Simulation summary

crystal & space group & theory & remark & ω$_{max}$(Γ) [1/cm] \\
\hline
CrMoPt8 & P4/m & PET-OMat-S (machine-learned potential) & without LO-TO splitting & 197 \\